According to LAK on r2SCAN geometries, a Ga atom (bonded to 4 O; 3.41 Å from the defect) at interstitial H (charge -1; as H on metal; nearest metals Ga at 1.6 Å, Zn at 2.0 Å, Zn at 2.4 Å, Ga at 3.1 Å and Zn at 3.1 Å) in a-InGaZnO4 model prepared by cooling at 3 K/ps (remark: such values missed their lab check; a learned potential made the glass; usually not the lowest form at this charge) has a gallium-71 quadrupolar coupling C_Q of -14.0 MHz.